DFT results

## W$_{2}$IrCo (space group P4/mmm), copper incorporated on the cobalt sublattice (CuCo), site fraction 1/8
HSEsol results
density of states within about 0.4 eV of the Fermi level: 0.358 states/eV per atom

## MgCdZn$_{4}$O$_{6}$, film, in (100) orientation,, thickness ≈ 13 Å, indexed as {001} in the underlying tetragonal cell, Sn substituted for the outermost Zn
GGA-PBEsol results
mean distance to the nearest neighbour: 2.104 Å
height between the outermost atoms: 13.06 Å
distance from a replaced site to the nearest atom of the rest of the film: 2.153 Å

## Mn$_{3}$Pd$_{4}$Zn (space group I4/mmm), neutral palladium vacancy defect (VPd), 32 atoms per supercell, pure elements as reference
PET-OMat-S (machine-learned potential) results
formation energy: 1.86 eV

## TiNiAl$_{6}$ (space group C2/m)
GGA-PBEsol results
lattice constant a: 9.040 Å
lattice constant b: 3.905 Å
lattice constant c: 7.287 Å
density: 3.756 g/cm³
mean distance to the nearest neighbour: 2.620 Å
β of the conventional cell: 112.6 °

## Mg$_{2}$CdY$_{3}$PtCu$_{2}$ (space group Amm2)
DFT-LDA results
remark: doubtful: it includes the strain energy of another functional's geometry
formation energy: -0.44 eV/atom

## Ca$_{2}$Ru$_{3}$O$_{8}$ (space group P1), vanadium incorporated on the ruthenium sublattice (site 2 of 3), site fraction 1/6
r²SCAN results
net spin moment of the cell: 5 μB
largest spin moment on one atom: 1.312 μB

## TiAl$_{7}$ (space group C2/m)
GGA-PBEsol results
lattice constant a: 4.979 Å
lattice constant b: 2.874 Å
lattice constant c: 18.26 Å

## ordered Cd$_{0.125}$Zn$_{0.875}$O (space group Amm2), nickel incorporated on the zinc sublattice (NiZn) (site 1 of 4), site fraction 1/14
M05 results
calculated widest gap near the Fermi level: 2.874 eV
calculated gap between filled and empty levels: 2.874 eV
net spin moment of the cell: 2 μB
largest spin moment on one atom: 1.677 μB

## (10$\bar{1}$1) Hf$_{5}$N$_{4}$ surface (space group R$\bar{3}$m), t$_{film}$ = 5.5 Å
TM results
remark: doubtful: the cells may differ in a second way, such as a distortion that only some of them made, so their differences needn't come from the stated change
density of states within about 0.2 eV of the Fermi level: 0.580 states/eV per atom

## CuGa$_{2}$AsSe$_{2}$ (space group I$\bar{4}$m2), bismuth incorporated on the selenium sublattice (BiSe), site fraction 1/10
MACE-MPA-0 (machine-learned potential) results
substitution energy: 1.67 eV

## GaAl$_{5}$As$_{3}$Sb$_{3}$ (space group Pm), tin incorporated on the aluminum sublattice (SnAl) (site 2 of 5), site fraction 1/20
r²SCAN results
calculated widest gap near the Fermi level: 0.977 eV
calculated gap between filled and empty levels: 0.000 eV

## ordered UMo$_{0.5}$W$_{0.5}$N$_{4}$ (space group I4/mmm)
HSE results
calculated band gap: 0.00 eV

## Fe4Al3 (space group I4/mmm), (101) surface, 8.7 Å film
HSE results
density of states within about 0.2 eV of the Fermi level: 0.290 states/eV per atom
spin polarisation near the Fermi level: -22.29 %
largest spin moment on one atom: 3.135 μB

## Mn$_{2}$Hf$_{3}$S$_{8}$ (space group C2/m)
r²SCAN results
remark: doubtful: two programs disagree under PBEsol
volume: 21.3 Å³/atom

## (010) Ru$_{2}$Co$_{3}$Ni$_{2}$ surface (space group Cm), t$_{film}$ = 5.3 Å
MACE-MPA-0 (machine-learned potential) results
surface energy: 2.54 J/m2

## TiMo$_{2}$Al$_{2}$, film, in (100) orientation,, ~10 Å thick, indexed on the ordered crystal's axes, outermost Al replaced by Pt
rVV10 results
density of states within about 0.2 eV of the Fermi level: 0.989 states/eV per atom